First-principles data

CCSD(T)//ωB97X-D3(BJ) gives the gas-phase reaction e + N<sub>2</sub>O → N<sub>2</sub> + O⁺ + 2e (parent molecule: nitrous oxide) a reaction threshold energy from thermochemistry at 0 K of 15.08 eV.